| compound | symmetry | method | result | lab value |
|---|---|---|---|---|
| Sc3P2Te | P6_3/mmc, hexagonal | r²SCAN, from the optical spectrum | plasma frequency of the Drude term 3.02 eV | - |
| ZnCo2O4 | Fd-3m | r²SCAN+rVV10 | mean atomic volume 9 Å^3/atom | - |
| TiWTc | Cmcm, orthorhombic | r²SCAN | magnetic moment 0.0 Bohr magnetons per atom | - |
| Sc5NbRu6 | Immm, orthorhombic | r²SCAN | RMS Fermi velocity v_F,rms 6.03 10⁵ m/s; plasma frequency ω_p along a 5.40 eV; b-axis plasma energy ħω_p 6.26 eV; plasma frequency along the c axis 5.58 eV | - |
| Zn2SnSe4 | I-4, tetragonal | r²SCAN | ε_elec from r2SCAN 7.13 | - |
| TiTa5C4 | C2/m, monoclinic | r²SCAN | ratio of the second-largest to the largest principal plasma energy 0.85; solar absorptance of a flat surface 47 %; T_vis (daylight, 200 nm thick film) 0.00 %; Q_LSP (−ε′/ε″) at 555 nm 0.00; reflectance at 555 nm 49 %; polarization contrast in reflectance at 555 nm 3 points | - |
| B11 TiCu | - | r²SCAN | compression modulus 145 GPa | - |
| CuHg2BSe4 | I-4, tetragonal | Boltzmann equation in r²SCAN | fraction of the phonon thermal conductivity carried by interband tunneling at 300 K (r2SCAN BTE) 14.52 %; mean relative spectral width of the phonon modes at 300 K from Boltzmann transport theory at the r²SCAN level 4.50 % | - |
| Ti2PtN | Cmcm | r²SCAN | RMS Fermi velocity v_F,rms 3.83 10⁵ m/s; plasma frequency ω_p along a 4.17 eV; b-axis plasma energy ħω_p 2.50 eV; plasma frequency along the c axis 4.05 eV | - |
| ZnGaPS | R3m | HSE06 | minimum vertical separation between the two lowest conduction bands near the CBM (HSE06, up to 5 eV) 0.23 eV | - |
| CsPrS2 | R-3m, rhombohedral | r²SCAN | shear modulus μ 24 GPa; tensile modulus 60 GPa | - |
| CuSi2P3 | Cc, monoclinic | r²SCAN+rVV10 | enthalpy of formation -0.3 eV/atom | - |
| Mn4Co3Ni3Si2 | P-6m2, hexagonal | r²SCAN | shear modulus μ 81 GPa; tensile modulus 208 GPa | - |
| AgBiTe2 | R-3m, rhombohedral | optB86b-vdW | magnetic moment 0.0 Bohr magnetons per atom | - |
| Ca4Al6O13 | I-43m | r²SCAN | ρ 2.59 g/cm3; energy relative to competing phases 38 meV/atom; crystal binding energy relative to isolated atoms 6.19 eV/atom | density = 2.5 g/cm³ (sodalite type, single crystal, directly measured density) |
| V5Ga2C3 | R-3m, rhombohedral | isotropic Eliashberg theory in r²SCAN | isotropic Eliashberg T_c (r2SCAN, SOC-corrected where applicable) 0.0 K | - |